{"compound": "scheelite calcium wolframate", "method": "DFT (PBEsol)", "remark": "doubtful: two programs disagree under PBEsol", "extinction coefficient at 193 nm": 0.926}
{"compound": "PbSnCuSe₃", "space_group": "P2₁/m", "method": "OFR2", "remark": "doubtful: it includes the strain energy of another functional's geometry", "formation energy [eV/atom]": -0.4}
{"compound": "BaSi7P10", "space_group": "P1", "method": "PET-OMat-S (machine-learned potential)", "bulk modulus [GPa]": 51}
{"compound": "TaSn2Pt2S10", "space_group": "C2/m", "system": "on the lattice of TaSn2Pt2Se10", "method": "r²SCAN+D3(BJ)", "mean distance to the nearest neighbour [Å]": 2.472, "mean distance from the S site to its 3 nearest neighbours [Å]": 2.523}
{"compound": "MnCo₄Ga₃", "space_group": "Pmmm", "method": "PET-OMat-S (machine-learned potential)", "formation energy [eV/atom]": -0.2}
{"compound": "In6MoO12", "space_group": "R-3", "method": "r2SCAN meta-GGA", "remark": "doubtful", "mean electron effective mass [m_e]": 2.43}
{"compound": "Sr2AlNbO6", "space_group": "Fm-3m", "system": "+3% biaxial strain in the (001) plane", "method": "PET-OMat-S (machine-learned potential)", "energy relative to the unstrained cell [meV/atom]": 18.91, "mean in-plane stress, positive in tension [GPa]": 7.794}
{"compound": "Mg₂Mo₃O₈", "space_group": "C2/m", "method": "PBEsol+DMFT", "largest lasting moment of a d shell in the paramagnet [μB]": 0.251, "largest instantaneous moment of a d shell [μB]": 1.619, "mass enhancement of the quasiparticles": 1.221}